## amorphous Ga-Zn mixed oxide with a molar Ga-to-Zn ratio of 1:5, H atom (neighbours Zn at 1.69 Å (which has 3 O), Zn at 1.74 Å (3 O); nearest O at 2.42 and 2.66 Å) at an O vacancy holding one H (charge -1; as H on metal; the missing O was bonded to 1 Ga and 3 Zn; nearest metals Ga at 1.6 Å, Zn at 1.7 Å, Zn at 2.1 Å, Zn at 2.2 Å and Zn at 3.0 Å)
HSE06 on r2SCAN geometries results
remark: such values missed their lab check, which had only other elements; a learned potential made the glass; it may ionize in a larger cell; metals trap two of the electrons, and in HSE06 such forms are almost never as stable as charge +1
electric quadrupole coupling constant C_Q of the ²H nucleus: 0.053 MHz
electric-field-gradient (EFG) asymmetry η: 0.24

## amorphous In-Ga mixed oxide with a molar In-to-Ga ratio of 1:5, H atom (neighbours Ga at 1.54 Å (which has 3 O), In at 2.33 Å (5 O); nearest O at 2.43 and 2.69 Å) at an O vacancy holding two H (charge 0; as two H on metals; the missing O was bonded to 1 In and 2 Ga; nearest metals Ga at 2.0 Å, In at 2.0 Å, Ga at 2.4 Å, Ga at 3.0 Å and Ga at 3.2 Å)
LAK on r2SCAN geometries results
remark: such values missed their lab check, which had only other elements; a learned potential made the glass
electric quadrupole coupling constant C_Q of the ²H nucleus: 0.091 MHz
electric-field-gradient (EFG) asymmetry η: 0.17

## amorphous InGaZnO_x (In/Ga/Zn molar ratio 3/1/1), H atom (neighbours Zn at 1.63 Å (which has 3 O), Ga at 1.79 Å (4 O); nearest O at 2.47 and 2.49 Å) at interstitial H (charge -1; as H on metal; nearest metals Zn at 1.6 Å, Ga at 1.8 Å, In at 3.1 Å, In at 3.3 Å and In at 3.3 Å)
HSE06 on r2SCAN geometries results
remark: such values missed their lab check, which had only other elements; a learned potential made the glass; usually not the lowest form at this charge
electric quadrupole coupling constant C_Q of the ²H nucleus: 0.069 MHz
electric-field-gradient (EFG) asymmetry η: 0.34

## amorphous In-Zn mixed oxide with a molar In-to-Zn ratio of 5:1, H atom (neighbours In at 1.86 Å (which has 5 O), In at 2.03 Å (5 O); nearest O at 2.44 and 2.53 Å) at interstitial H (charge -1; as H on metal; nearest metals In at 1.9 Å, In at 2.0 Å, Zn at 2.7 Å, In at 2.9 Å and In at 3.5 Å)
LAK on r2SCAN geometries results
remark: such values missed their lab check, which had only other elements; a learned potential made the glass; usually not the lowest form at this charge; includes a lasting rearrangement of the glass
electric quadrupole coupling constant C_Q of the ²H nucleus: 0.061 MHz
electric-field-gradient (EFG) asymmetry η: 0.13

## amorphous In-Ga mixed oxide with a molar In-to-Ga ratio of 1:2, H atom (neighbours Ga at 1.80 Å (which has 4 O), In at 2.09 Å (5 O), In at 2.38 Å (5 O); nearest O at 2.51 and 2.54 Å) at interstitial H (charge -1; as H on metal; nearest metals Ga at 1.8 Å, In at 2.1 Å, In at 2.4 Å, In at 3.3 Å and Ga at 3.5 Å)
r2SCAN results
remark: such values missed their lab check, which had only other elements; a learned potential made the glass; usually not the lowest form at this charge; includes a lasting rearrangement of the glass
electric quadrupole coupling constant C_Q of the ²H nucleus: 0.043 MHz
electric-field-gradient (EFG) asymmetry η: 0.35

## amorphous InGaZnO_x (In/Ga/Zn molar ratio 1/1/2), H atom (neighbours Zn at 1.60 Å (which has 3 O), Zn at 1.75 Å (4 O); nearest O at 2.58 and 2.63 Å) at an O vacancy holding one H (charge -1; as H on metal; the missing O was bonded to 1 Ga and 2 Zn; nearest metals Zn at 1.6 Å, Ga at 1.7 Å, Zn at 2.1 Å, Zn at 3.2 Å and Ga at 3.3 Å)
HSE06 on r2SCAN geometries results
remark: such values missed their lab check, which had only other elements; a learned potential made the glass; it may ionize in a larger cell; metals trap two of the electrons, and in HSE06 such forms are almost never as stable as charge +1
electric quadrupole coupling constant C_Q of the ²H nucleus: 0.080 MHz
electric-field-gradient (EFG) asymmetry η: 0.20

## amorphous In-Zn mixed oxide with a molar In-to-Zn ratio of 1:1, H atom (neighbours Zn at 1.73 Å (which has 3 O), In at 1.92 Å (5 O); nearest O at 2.78 and 2.79 Å) at interstitial H (charge -1; as H on metal; nearest metals Zn at 1.7 Å, In at 1.9 Å, Zn at 2.9 Å, Zn at 3.3 Å and Zn at 3.4 Å)
LAK on r2SCAN geometries results
remark: such values missed their lab check, which had only other elements; a learned potential made the glass; usually not the lowest form at this charge; includes a lasting rearrangement of the glass
electric quadrupole coupling constant C_Q of the ²H nucleus: 0.057 MHz
electric-field-gradient (EFG) asymmetry η: 0.26

## amorphous Ga-Zn mixed oxide with a molar Ga-to-Zn ratio of 1:1, H atom (neighbours Zn at 1.58 Å (which has 3 O), Zn at 1.78 Å (4 O); nearest O at 2.64 and 2.94 Å) at an O vacancy holding one H (charge +1; as H on metal; the missing O was bonded to 1 Ga and 2 Zn; nearest metals Zn at 1.6 Å, Zn at 1.9 Å, Ga at 2.8 Å, Ga at 3.2 Å and Ga at 3.4 Å)
LAK on r2SCAN geometries results
remark: such values missed their lab check, which had only other elements; a learned potential made the glass; includes a lasting rearrangement of the glass
electric quadrupole coupling constant C_Q of the ²H nucleus: 0.062 MHz
electric-field-gradient (EFG) asymmetry η: 0.52

## amorphous Ga-Zn mixed oxide with a molar Ga-to-Zn ratio of 5:1, H atom (neighbours Ga at 1.56 Å (which has 3 O), Zn at 2.17 Å (4 O); nearest O at 2.45 and 2.63 Å) at an O vacancy holding one H (charge +1; as H on metal; the missing O was bonded to 2 Ga and 1 Zn; nearest metals Ga at 1.7 Å, Zn at 2.0 Å, Ga at 2.5 Å, Ga at 2.8 Å and Ga at 3.2 Å)
LAK on r2SCAN geometries results
remark: such values missed their lab check, which had only other elements; a learned potential made the glass
electric quadrupole coupling constant C_Q of the ²H nucleus: 0.082 MHz
electric-field-gradient (EFG) asymmetry η: 0.18

## amorphous InGaZnO_x (In/Ga/Zn molar ratio 2/3/1), H atom (neighbours Ga at 1.57 Å (which has 3 O), In at 2.36 Å (5 O); nearest O at 2.48 and 2.67 Å) at an O vacancy holding one H (charge -1; as H on metal; the missing O was bonded to 2 In, 1 Ga and 1 Zn; nearest metals In at 2.1 Å, Zn at 2.1 Å, Ga at 2.3 Å, In at 2.9 Å and Ga at 3.4 Å)
r2SCAN results
remark: such values missed their lab check, which had only other elements; a learned potential made the glass; it may ionize in a larger cell; metals trap two of the electrons, and in HSE06 such forms are almost never as stable as charge +1
electric quadrupole coupling constant C_Q of the ²H nucleus: 0.068 MHz
electric-field-gradient (EFG) asymmetry η: 0.20

## amorphous In-Zn mixed oxide with a molar In-to-Zn ratio of 2:1, H atom (neighbours In at 1.87 Å (which has 5 O), In at 2.31 Å (4 O); nearest O at 2.59 and 2.67 Å) at an O vacancy holding two H (charge 0; as two H on metals; the missing O was bonded to 3 In and 1 Zn; nearest metals In at 2.0 Å, In at 2.1 Å, In at 2.4 Å, Zn at 2.7 Å and In at 3.3 Å)
LAK on r2SCAN geometries results
remark: such values missed their lab check, which had only other elements; a learned potential made the glass
electric quadrupole coupling constant C_Q of the ²H nucleus: 0.036 MHz
electric-field-gradient (EFG) asymmetry η: 0.25

## amorphous In-Zn mixed oxide with a molar In-to-Zn ratio of 1:5, H atom (of a hydroxyl; nearest O at 1.006 and 1.64 Å; its O has Zn at 1.97 Å (which has 4 O), Zn at 2.13 Å (4 O), In at 2.30 Å (5 O)) at interstitial H (charge -1; as a hydroxyl; nearest metals Zn at 2.3 Å, Zn at 2.3 Å, Zn at 2.5 Å, Zn at 2.5 Å and In at 2.6 Å)
r2SCAN results
remark: such values missed their lab check, which had only other elements; a learned potential made the glass; it may ionize in a larger cell; metals trap two of the electrons, and in HSE06 such forms are almost never as stable as charge +1
electric quadrupole coupling constant C_Q of the ²H nucleus: 0.176 MHz
electric-field-gradient (EFG) asymmetry η: 0.05